Simulation summary

formula & system & theory & remark & (+1/0) charge transition level above the a-In$_2$O$_3$ VBM [eV] \\
\hline
iron on the indium site near the interface of a-HfO$_2$ on a-In$_2$O$_3$ & in the amorphous In$_2$O$_3$, 3.0 Å away from interface 1 & HISS & one site in one model; a metastable level in HSE06 & 1.39 \\